DFT results

crystal & symmetry & case & functional & remark & result \\
\hline
tetragonal Sn₃RuLa & I4mm, tetragonal & - & r2SCAN & - & electronic density of states near the Fermi level (within about 0.4 eV) 0.422 states/eV per atom \\
monoclinic Ag₆Pd₂Mg & C2/m, monoclinic & - & BLYP & - & electronic density of states near the Fermi level (within about 0.2 eV) 0.273 states/eV per atom \\
tetragonal ZnCa₄Sr₃(1 1 0) & P4/mmm, tetragonal & 13.7 Å thin film & BEEF-vdW & - & work function φ 2.8 eV \\
TiW3 & Immm & (010) surface, 4.4 Å film & r2SCAN+SOC & - & E_surf 3.1 J/m2 \\
YWN3 & Ama2 & - & HSE06 & - & calculated electronic band gap 2.5 eV \\
monoclinic WZrBaN₄(1 0 0) & P2₁/m, monoclinic & 10.9 Å thin film & r2SCAN & - & E_surf 1.0 J/m2 \\
monoclinic SnPd₂Pt₂(1 1 0) & C2/m, monoclinic & 10.2 Å thin film & LDA & doubtful: it includes the strain energy of another functional's geometry & E_surf 2.1 J/m2 \\
Mg3Zn2Sn & P4/mmm & (110) surface, 11.7 Å film & r2SCAN+SOC & - & work function φ 4.0 eV \\
UNi4Zn & F-43m & neutral U-on-Zn antisite, 24-atom cell & PBEsol+SOC & - & electronic density of states near the Fermi level (within about 0.4 eV) 1.481 states/eV per atom; net spin magnetic moment per cell 4.011 μ_B; largest on-site spin moment 1.397 μ_B; largest absolute orbital contribution to an atom's magnetic moment 0.891 μ_B \\
tetragonal Nb₂Ti₂ZrN₅(1 1 0) & I4mm, tetragonal & 6.5 Å thin film & r2SCAN & - & average nearest-neighbor distance ⟨d_NN⟩ 2.095 Å; slab thickness between the outermost nuclei 4.654 Å; closest atom–atom distance 1.976 Å \\
ramsdellite-type TiO₂ & - & Au substituting for Ti (Au_Ti), 1-in-8 replacement & SevenNet-0 (machine-learned potential) & - & energy of substitution 9.9 eV \\
monoclinic In₃Se₂S₂(0 1 0) & C2/m, monoclinic & 9.6 Å thin film & HSE06 & - & work function φ 4.7 eV \\
orthorhombic Al₁₂Cu₃Ag & Fmmm, orthorhombic & Au substituting for Cu (Au_Cu) (next to 4 Ag and 8 Al), 1-in-6 replacement & HSE06 & - & electronic density of states near the Fermi level (within about 0.4 eV) 0.252 states/eV per atom \\
orthorhombic GaZn₃Hf₂ & Fmmm, orthorhombic & Al substituting for Zn (Al_Zn) (site 2 of 2), 1-in-18 replacement & r2SCAN+SOC & doubtful: it includes the strain energy of another functional's geometry & energy of substitution -0.3 eV \\
tetragonal Co₄HfAs₂ & P4₂/mnm, tetragonal & Sn substituting for As (Sn_As), 1-in-8 replacement & r2SCAN & - & a 7.041 Å; c lattice constant 3.812 Å; mean dopant-site bond length (CN = 6) 2.481 Å; change in average atomic volume 1.955 % \\
orthorhombic ordered In₀.₇₅Al₀.₂₅As₀.₂₅Sb₀.₇₅ & Amm2, orthorhombic & Pb substituting for Al (Pb_Al), 1-in-4 replacement & HSE06 & doubtful & energy of substitution 1.5 eV \\
rhombohedral Zn₇Ti₃Sc₃ & R3m, rhombohedral & - & PBEsol & - & calculated density 5.825 g cm⁻³; average nearest-neighbor distance ⟨d_NN⟩ 2.654 Å; a 5.075 Å; c lattice constant 28.23 Å; mean interatomic distance between scandium and its 14 nearest neighbouring atoms 3.018 Å; mean interatomic distance between titanium and its 14 nearest neighbouring atoms 3.007 Å \\
cubic AlRuCaBaO₆ & F4̄3m, cubic & - & PBEsol+DMFT & not the ground state & largest screened d-shell local moment in the paramagnetic phase 2.273 μ_B; largest instantaneous d-electron local moment 2.602 μ_B \\
Cs3IrO4 & I4/mmm & Pt substituting for Ir, 1 in 4 & r2SCAN & doubtful & energy of substitution 1.3 eV \\
tetragonal Co₂IrNb & P4/mmm, tetragonal & Ni substituting for Co (Ni_Co), 1-in-16 replacement & PBEsol & - & a 3.721 Å; c lattice constant 3.665 Å; mean dopant-site bond length (CN = 12) 2.627 Å; change in average atomic volume 0.115 % \\
orthorhombic ordered AlAs₀.₅Sb₀.₅(0 1 0) & Amm2, orthorhombic & 8.1 Å thin film & N12-SX & - & electronic density of states near the Fermi level (within about 0.2 eV) 0.309 states/eV per atom \\
SrRuO3 & C2221 & neutral Sr vacancy (5-fold site), 40-atom cell, from the pure elements & HSE06 & doubtful: it includes the strain energy of another functional's geometry & energy of formation 6.8 eV \\
TaTiO₄ & - & (010)-cut slab, thickness ≈ 11 Å, indices referred to the ordered cell, Se substituted for the outermost O & HSE06 & doubtful & CBM depth below vacuum 4.5 eV \\
Nb2W2STe7 & P3m1 & Cl substituting for S, 1 in 4 & HISS & - & electronic density of states near the Fermi level (within about 0.4 eV) 0.358 states/eV per atom \\
monoclinic Mo₃TiS₂Se₆ & Cm, monoclinic & N substituting for S (N_S) (next to 3 Mo), 1-in-4 replacement & r2SCAN+D3(BJ) & - & a 26.06 Å; b-axis length 3.283 Å; c lattice constant 5.717 Å; mean dopant-site bond length (CN = 3) 1.987 Å; change in average atomic volume -0.661 % \\
monoclinic In₂SrI₄ & C2/m, monoclinic & - & r2SCAN+D4 & - & E_f -1.3 eV atom⁻¹ \\
monoclinic TiAg₂BaF₈ & P2/m, monoclinic & neutral F vacancy (V_F) (1-fold site), 36-site supercell, all Δμ = 0 relative to the elemental phases & SevenNet-0 (machine-learned potential) & - & energy of formation 3.5 eV \\
monoclinic Pd₇Sr₃Si₂ & C2/m, monoclinic & neutral Si vacancy (V_Si), 36-site supercell, all Δμ = 0 relative to the elemental phases & r2SCAN & - & energy of formation 1.5 eV \\
rhombohedral W₆Ti(112̄0) & R3̄, rhombohedral & 5.9 Å thin film & PET-OMAD-S (machine-learned potential) & - & E_surf 3.7 J/m2 \\
Ru7Rh2Ni & P3m1 & - & PET-OMat-S (machine-learned potential) & - & B_0 271 GPa \\
monoclinic ordered CsPbI₀.₇₅Cl₂.₂₅ & Pm, monoclinic & - & PET-MAD-S 1.6 (machine-learned potential) & - & mean atomic volume 37 Å^3/atom \\
orthorhombic ordered Mg₀.₆Zn₀.₄(1 0 0) & Immm, orthorhombic & 8.8 Å thin film & HSE06 & doubtful: it includes the strain energy of another functional's geometry & E_surf 0.8 J/m2 \\